Ti2HfMoC4 [P2/m] by optB86b-vdW -> N(E) within ~0.2 eV of E$_{F}$ 0.384 states/eV per atom
cubic Mg$_{7}$Mn [#225], constrained to the Mg$_{7}$Ti lattice by r2SCAN+rVV10 -> N(E) within ~0.2 eV of E$_{F}$ 0.561 states/eV per atom, spin polarization near the Fermi level -26.59 %, maximum site-projected spin moment 4.198 μB
orthorhombic WGeSi [#63], (010) biaxial strain, ε = +1% by PBEsol (remark: doubtful) -> N(E) within ~0.2 eV of E$_{F}$ 0.146 states/eV per atom
orthorhombic HfTiSi$_{2}$ [#31], ε = +2% along [100], all other strain components zero by WC -> N(E) within ~0.2 eV of E$_{F}$ 0.268 states/eV per atom
tetragonal TaWC$_{2}$ [#123] by PBEsol -> N(E) within ~0.2 eV of E$_{F}$ 0.386 states/eV per atom, Fermi velocity averaged over the Fermi surface 8.641 10⁵ m/s
rhombohedral NbMo$_{3}$ [#166] by PBE -> N(E) within ~0.2 eV of E$_{F}$ 0.493 states/eV per atom, Fermi velocity averaged over the Fermi surface 7.364 10⁵ m/s
WTiO4 [Cmmm], +4.5% uniaxial strain along [100] by PBEsol -> N(E) within ~0.2 eV of E$_{F}$ 0.638 states/eV per atom
monoclinic TaW$_{3}$Mo$_{3}$ [#8], (001) biaxial strain, ε$_{∥}$ = +1%, ε$_{⊥}$ = 0 by PBE -> N(E) within ~0.2 eV of E$_{F}$ 0.450 states/eV per atom, E$_{strain}$ 5.760 meV atom⁻¹, mean in-plane stress σ$_{∥}$ (positive = tensile) 5.885 GPa